First-principles data

Within PBEsol, Bi3Sr5 (P63/mcm, hexagonal) (+0.75% uniaxial strain parallel to [11-20]) is found to have an electronic DOS in a window of about ±0.4 eV centered on the Fermi energy of 0.329 states/eV per atom, an elastic strain energy of 0.409 meV per atom and a uniaxial stress (+ tensile, − compressive) of 0.482 GPa.

Within PBEsol, HfNbO4 (P21/c) (remark: doubtful) is found to have an electronic DOS in a window of about ±0.4 eV centered on the Fermi energy of 0.506 states/eV per atom.

Within LAK, VTa3C4 (P21/m, monoclinic) is found to have an electronic DOS in a window of about ±0.4 eV centered on the Fermi energy of 0.353 states/eV per atom.

PdPtFe2 (P4/mmm, tetragonal) (non-spin-polarized) was studied in PBE, where its electronic DOS in a window of about ±0.4 eV centered on the Fermi energy equals 2.178 states/eV per atom and its energy difference E − E(FM start) equals 774.7 meV per Fe atom.

Within PBE, NbHf3O8 (P-4m2, tetragonal) is found to have an electronic DOS in a window of about ±0.4 eV centered on the Fermi energy of 0.260 states/eV per atom.

Within PBE, Nb4S3Se5 (P3m1, trigonal) (-1.5% biaxial strain parallel to (0001)) (remark: doubtful: the average over energy may be far from the value at the Fermi level itself, and can even change the other way) is found to have an electronic DOS in a window of about ±0.4 eV centered on the Fermi energy of 0.689 states/eV per atom.

Within PBE, HgCd5Te6 (C2/m, monoclinic) (under 4 GPa pressure) (remark: doubtful) is found to have an electronic DOS in a window of about ±0.4 eV centered on the Fermi energy of 0.298 states/eV per atom.

Ti4CoNi3Si4 (Pm) was studied in PBEsol, where its electronic DOS in a window of about ±0.4 eV centered on the Fermi energy equals 0.654 states/eV per atom.

Within PBEsol, Ta2FeCuO7 (C2, monoclinic) (fixed CuFeV2O7 cell) (remark: doubtful) is found to have an electronic DOS in a window of about ±0.4 eV centered on the Fermi energy of 0.356 states/eV per atom and a spin polarization near the Fermi level of -31.62 %.

Co3NiSi8 (Pm-3m) (+2.4% uniaxial strain along [001], other dimensions held) was studied in PBE, where its electronic DOS in a window of about ±0.4 eV centered on the Fermi energy equals 0.317 states/eV per atom, its elastic strain energy equals 4.653 meV per atom and its uniaxial stress (+ tensile, − compressive) equals 4.957 GPa.

Within LDA, SbBN2 (P-6m2, hexagonal) is found to have an electronic DOS in a window of about ±0.4 eV centered on the Fermi energy of 0.203 states/eV per atom.

SnSi5C4Ge2 (P3m1, trigonal) (+1% biaxial strain parallel to (10-10)) was studied in LDA, where its electronic DOS in a window of about ±0.4 eV centered on the Fermi energy equals 0.165 states/eV per atom.

Ni3Co2Si10 (R-3m, rhombohedral) (+1.6% biaxial strain parallel to (0001)) was studied in PBE, where its electronic DOS in a window of about ±0.4 eV centered on the Fermi energy equals 0.236 states/eV per atom.

MoSiC2 (P3m1, trigonal) (under 8 GPa pressure) was studied in LAK, where its electronic DOS in a window of about ±0.4 eV centered on the Fermi energy equals 0.364 states/eV per atom.

Within PBEsol, WZrN2 (P-6, hexagonal) is found to have an electronic DOS in a window of about ±0.4 eV centered on the Fermi energy of 0.157 states/eV per atom.

Within PBE, Mo7WN8 (P-6m2, hexagonal) (remark: doubtful: the average over energy may be far from the value at the Fermi level itself, and can even change the other way) is found to have an electronic DOS in a window of about ±0.4 eV centered on the Fermi energy of 0.394 states/eV per atom.

Within SCAN, SnSi11 (C222, orthorhombic) (under 3 GPa pressure) is found to have an electronic DOS in a window of about ±0.4 eV centered on the Fermi energy of 0.338 states/eV per atom.

Within PBE, bct tin (I4/mmm, tetragonal) is found to have an electronic DOS in a window of about ±0.4 eV centered on the Fermi energy of 0.555 states/eV per atom and a total energy relative to the beta-tin structure of 17.47 meV per atom.

Within PBEsol, MoZr2TaB8 (Pmmm, orthorhombic) is found to have an electronic DOS in a window of about ±0.4 eV centered on the Fermi energy of 0.282 states/eV per atom.

Within rSCAN, Ti7ZrN8 (C2/m, monoclinic) (+1% biaxial strain parallel to (001)) is found to have an electronic DOS in a window of about ±0.4 eV centered on the Fermi energy of 0.394 states/eV per atom.

Within r2SCAN, Ni3CoSi8 (Pmmm, orthorhombic) is found to have an electronic DOS in a window of about ±0.4 eV centered on the Fermi energy of 0.150 states/eV per atom.

Sn6CuNi5 (P-3m1, trigonal) was studied in r2SCAN, where its electronic DOS in a window of about ±0.4 eV centered on the Fermi energy equals 0.458 states/eV per atom.

ZrAs2 (zirconium diarsenide) (Pnma, orthorhombic) (+4.5% biaxial strain parallel to (100)) was studied in PBE, where its electronic DOS in a window of about ±0.4 eV centered on the Fermi energy equals 0.242 states/eV per atom, its elastic strain energy equals 45.67 meV per atom and its average in-plane stress (tensile positive) equals 7.682 GPa.

Within PBEsol, Ir2CoRuSi8 (P2/m, monoclinic) (under 2.5 GPa pressure) is found to have an electronic DOS in a window of about ±0.4 eV centered on the Fermi energy of 0.425 states/eV per atom.